First-principles data

| Compound | Space group | Theory | Volume [Å³ per atom] |
|---|---|---|---|
| Sb6Te3Se | Pm | PET-MAD-S 1.6 (machine-learned potential) | 30.7 |
| Cd6TeSe5 | P1 | bond-order (force field) | 25.7 |